{"compound": "cubic CSe2 (carbon diselenide)", "space_group": "Pa-3", "system": "at 3 GPa", "method": "MACE-MPA-0 (machine-learned potential)", "remark": "doubtful: it includes the strain energy of another functional's geometry", "enthalpy relative to the P42/mnm structure [meV/atom]": 4.70}